| formula | system | functional | remark | work function [eV] |
|---|---|---|---|---|
| BiSb3Se4Te2 | Br substituting for Se (site 4 of 4) in a sheet, 1 in 8 | DFT (PBEsol) | doubtful | 4.62 |